With PET-MAD-S 1.6 (machine-learned potential), we obtain for Ga2Al2PN3 in #25 an elastic-constant Debye temperature TD of 646.9 K. With GGA-PBEsol, we obtain for NiCu2Sn4 in #12 an elastic-constant Debye temperature TD of 278.3 K. With GGA-PBEsol, we obtain for Y2NS in #160 an elastic-constant Debye temperature TD of 498.2 K. Calculations on InGa3As2Bi2 in #38 with GGA-PBEsol yield an elastic-constant Debye temperature TD of 206.1 K. With BEEF-vdW, we obtain for SrAgO2 in #123 an elastic-constant Debye temperature TD of 356.6 K. Calculations on In2Al2As3Sb in #25 with PET-OMat-S (machine-learned potential) yield an elastic-constant Debye temperature TD of 268.4 K. Calculations on Ru3Sn2Si in #65 with GGA-PBEsol yield an elastic-constant Debye temperature TD of 331.4 K. Calculations on CsLuSeTe in #160 with GGA-PBEsol yield an elastic-constant Debye temperature TD of 187.3 K. With PET-MAD-S 1.6 (machine-learned potential), we obtain for TeSeO6 in #148 (1:1 superlattice) an elastic-constant Debye temperature TD of 696.0 K. With MACE-MPA-0 (machine-learned potential), we obtain for Cu2FeBr4 in I-42m an elastic-constant Debye temperature TD of 158.9 K. With Stillinger-Weber (force field), we obtain for Zn4Se3Te in #8 an elastic-constant Debye temperature TD of 286.1 K. With GGA-PBEsol, we obtain for CuAlSeTe in Cc an elastic-constant Debye temperature TD of 266.9 K.